Simulation summary

La replacing Hg (LaHg) in Rb$_{2}$Hg$_{3}$S$_{4}$ (space group Ibam, #72) (site 8g at 0 0.34 0.25) was studied in r2SCAN+rVV10 with HSE06 band edges, where its unpaired electron count at charge +1 equals 0.00, its unpaired electron count at charge 0 equals 1 and its unpaired electron count at charge -1 equals 0.00.
Ga replacing Ge (GaGe) in trigonal K$_{2}$GeF$_{6}$ was studied in r2SCAN with HSE06 band edges (remark: further charges may be stable), where its unpaired electron count at charge 0 equals 1 and its unpaired electron count at charge -1 equals 0.00.
Within r2SCAN with HSE06 band edges, Cr replacing Pb (CrPb) in Rb$_{2}$PbO$_{3}$ (space group Pnma, #62) (remark: further charges may be stable) is found to have an unpaired electron count at charge +1 of 1 and an unpaired electron count at charge 0 of 0.00.
Within r2SCAN with HSE06 band edges, Nb replacing Hf (NbHf) in alpha-BaHf(PO$_{4}$)$_{2}$ is found to have an unpaired electron count at charge +1 of 0.00, an unpaired electron count at charge 0 of 1 and an unpaired electron count at charge -1 of 2.
Interstitial Ta in CaTa2O(P4O13)(P2O7) (space group C2/m) was studied in r2SCAN with HSE06 band edges (remark: further charges may be stable), where its unpaired electron count at charge +5 equals 0.00, its unpaired electron count at charge +4 equals 1, its unpaired electron count at charge +3 equals 0.00, its unpaired electron count at charge +2 equals 1 and its unpaired electron count at charge +1 equals 0.00.
Within r2SCAN with HSE06 band edges, a native Ta interstitial ($\mathrm{Ta_{i}}$) in ZnTa$_{2}$O$_{6}$ (space group P4$_{2}$/mnm, #136) (remark: further charges may be stable) is found to have an unpaired electron count at charge +5 of 0.00 and an unpaired electron count at charge +4 of 1.
Within r2SCAN with HSE06 band edges, Ca on Y's site in monoclinic Y2O3 (space group C2/m) (site 4i at 0.19 0 0.14) is found to have an unpaired electron count at charge +1 of 0.00, an unpaired electron count at charge 0 of 1 and an unpaired electron count at charge -1 of 0.00.
A W-on-Zr antisite (WZr) in Fr$_{2}$ZrW$_{3}$O$_{12}$ (space group C2, #5) was studied in r2SCAN with HSE06 band edges (remark: further charges may be stable), where its unpaired electron count at charge +2 equals 0.00 and its unpaired electron count at charge +1 equals 1.
H in an interstitial position ($\mathrm{H_{i}}$) in titanite (CaTiSiO$_{5}$) (space group C2/c, #15) was studied in r2SCAN with HSE06 band edges (remark: further charges may be stable), where its unpaired electron count at charge +1 equals 0.00 and its unpaired electron count at charge 0 equals 1.
A vacant H site (VH) in C$_{2}$H$_{10}$N$_{2}$O$_{6}$P$_{2}$Zn$_{2}$ (space group P2$_{1}$/c, #14) (site 4e at 0.14 0.58 0.93) was studied in r2SCAN+rVV10 with HSE06 band edges (remark: further charges may be stable), where its unpaired electron count at charge +1 equals 0.00, its unpaired electron count at charge 0 equals 1 and its unpaired electron count at charge -1 equals 0.00.
Li on In's site in Li4InAsO6 (space group C2) was studied in r2SCAN with HSE06 band edges, where its unpaired electron count at charge 0 equals 0.00, its unpaired electron count at charge -1 equals 1 and its unpaired electron count at charge -2 equals 0.00.
Within r2SCAN with HSE06 band edges, a vacant Ag site (VAg) in Ag$_{4}$P$_{2}$S$_{7}$ (space group C2/c, #15) (site 8f at 0.04 0.22 0.05) is found to have an unpaired electron count at charge 0 of 1 and an unpaired electron count at charge -1 of 0.00.
Within r2SCAN with HSE06 band edges, a native Te interstitial ($\mathrm{Te_{i}}$) in beta-TeO$_{3}$ is found to have an unpaired electron count at charge +6 of 0.00, an unpaired electron count at charge +5 of 1, an unpaired electron count at charge +4 of 0.00 and an unpaired electron count at charge +3 of 1.
Al replacing Si (AlSi) in Mg$_{2}$SiO$_{4}$ (space group Cmc2$_{1}$, #36) was studied in r2SCAN with HSE06 band edges (remark: further charges may be stable), where its unpaired electron count at charge 0 equals 1 and its unpaired electron count at charge -1 equals 0.00.
Zr replacing Sc (ZrSc) in SrCuScS$_{3}$ (space group Cmcm, #63) was studied in r2SCAN with HSE06 band edges (remark: further charges may be stable), where its unpaired electron count at charge +1 equals 0.00 and its unpaired electron count at charge 0 equals 1.
K replacing Ba (KBa) in BaLa$_{2}$Sc$_{2}$O$_{7}$ (space group P4$_{2}$/mnm, #136) was studied in r2SCAN with HSE06 band edges (remark: further charges may be stable), where its unpaired electron count at charge 0 equals 1 and its unpaired electron count at charge -1 equals 0.00.
H in an interstitial position ($\mathrm{H_{i}}$) in Li$_{4}$TaNb$_{3}$O$_{12}$ (space group R3, #146) was studied in r2SCAN with HSE06 band edges, where its unpaired electron count at charge +1 equals 0.00, its unpaired electron count at charge 0 equals 1 and its unpaired electron count at charge -1 equals 0.00.
F replacing O (FO) in Ca$_{2}$Al$_{2}$Sn$_{2}$O$_{9}$ (space group Pbcn, #60) (site 4c at 0 0.47 0.25) was studied in r2SCAN with HSE06 band edges (remark: further charges may be stable), where its unpaired electron count at charge +1 equals 0.00 and its unpaired electron count at charge 0 equals 1.
In replacing Sn (InSn) in ilmenite TiSnO$_{3}$ was studied in r2SCAN+rVV10 with HSE06 band edges (remark: further charges may be stable), where its unpaired electron count at charge 0 equals 1 and its unpaired electron count at charge -1 equals 0.00.
Within r2SCAN with HSE06 band edges, F replacing O (FO) in Na$_{4}$MgTeO$_{6}$ (space group C2, #5) (site 4c at 0.24 0.35 0.71) is found to have an unpaired electron count at charge +1 of 0.00, an unpaired electron count at charge 0 of 1 and an unpaired electron count at charge -1 of 0.00.
W replacing Ta (WTa) in KNaSmTaO$_{5}$ (space group P4/nmm, #129) was studied in r2SCAN with HSE06 band edges, where its unpaired electron count at charge +1 equals 0.00 and its unpaired electron count at charge 0 equals 1.
Li on Zn's site in Cd4ZnSe5 (space group R3m) was studied in r2SCAN+rVV10 with HSE06 band edges (remark: further charges may be stable), where its unpaired electron count at charge 0 equals 1 and its unpaired electron count at charge -1 equals 0.00.
Sn vacancy in Ag2MgSnS4 (space group I-4) was studied in r2SCAN with HSE06 band edges, where its unpaired electron count at charge +2 equals 0.00, its unpaired electron count at charge 0 equals 0.00, its unpaired electron count at charge -1 equals 1 and its unpaired electron count at charge -2 equals 0.00.
Y replacing Sr (YSr) in rock-salt SrS (space group Fm$\bar{3}$m, #225) was studied in r2SCAN+rVV10 with HSE06 band edges (remark: further charges may be stable), where its unpaired electron count at charge +1 equals 0.00 and its unpaired electron count at charge 0 equals 1.
Within r2SCAN with HSE06 band edges, Cl replacing O ($\mathrm{Cl_{O}}$) in Ca$_{2}$V$_{2}$O$_{7}$ (space group C2/m, #12) (site 2c at 0 0 0.5) (remark: further charges may be stable) is found to have an unpaired electron count at charge +1 of 0.00 and an unpaired electron count at charge 0 of 1.
In on Cd's site in Ag2CdSiSe2S2 (space group C2) was studied in r2SCAN with HSE06 band edges, where its unpaired electron count at charge +1 equals 0.00, its unpaired electron count at charge 0 equals 1 and its unpaired electron count at charge -1 equals 0.00.
Y vacancy in 2H-YCuO2 (space group P63/mmc) was studied in r2SCAN with HSE06 band edges (remark: further charges may be stable), where its unpaired electron count at charge -2 equals 1 and its unpaired electron count at charge -3 equals 0.00.
Within r2SCAN with HSE06 band edges, a native N interstitial ($\mathrm{N_{i}}$) in Sr$_{2}$TaN$_{3}$ (space group Cmc2$_{1}$, #36) is found to have an unpaired electron count at charge 0 of 1 and an unpaired electron count at charge -1 of 0.00.
Within r2SCAN with HSE06 band edges, Mn replacing Cu (MnCu) in SrLuCuS$_{3}$ (space group Cmcm, #63) (remark: further charges may be stable) is found to have an unpaired electron count at charge +1 of 5 and an unpaired electron count at charge 0 of 4.
Within r2SCAN with HSE06 band edges, F on S's site in Li3BS3 (space group Pnma) (site 4c at 0.3 0.25 0.16) is found to have an unpaired electron count at charge +1 of 0.00, an unpaired electron count at charge 0 of 1 and an unpaired electron count at charge -1 of 0.00.
Cr replacing Cu (CrCu) in chalcopyrite CuBS$_{2}$ was studied in r2SCAN with HSE06 band edges, where its unpaired electron count at charge +1 equals 4 and its unpaired electron count at charge 0 equals 5.
Within r2SCAN with HSE06 band edges, N replacing O (NO) in Ba$_{2}$(BO$_{3}$)Br (space group P$\bar{3}$m1, #164) is found to have an unpaired electron count at charge +1 of 2, an unpaired electron count at charge 0 of 1 and an unpaired electron count at charge -1 of 0.00.